Computed values

1. GeNi2Y [P6_3/mmc]: GGA-PBEsol density of states within about 0.2 eV of the Fermi level 0.629 states/eV per atom
2. AgIn2NiPd2 [P3m1], ε_biax = +2% in the (11-20) plane: TM density of states within about 0.2 eV of the Fermi level 0.464 states/eV per atom
3. Ge3InIr4Mg2 [P-4m2]: r2SCAN+SOC (remark: doubtful) density of states within about 0.2 eV of the Fermi level 0.306 states/eV per atom
4. Fe3MnPdPt5 [Pmm2]: DFT-LDA (remark: not the ground state) density of states within about 0.2 eV of the Fermi level 1.107 states/eV per atom, spin polarisation near the Fermi level -2.39 %, largest spin moment on one atom 3.198 μB
5. FeGa5Nb [P4/mmm]: SOGGA density of states within about 0.2 eV of the Fermi level 0.502 states/eV per atom
6. beta-Sn [I41/amd]: HSE density of states within about 0.2 eV of the Fermi level 0.416 states/eV per atom, mean Fermi velocity 14.22 10⁵ m/s
7. Co5Cu2 [Immm]: BEEF-vdW density of states within about 0.2 eV of the Fermi level 1.080 states/eV per atom, spin polarisation near the Fermi level -73.10 %, largest spin moment on one atom 1.669 μB
8. Hf4Mn [I4/m], on the lattice of Ta4Mn: OFR2 density of states within about 0.2 eV of the Fermi level 0.888 states/eV per atom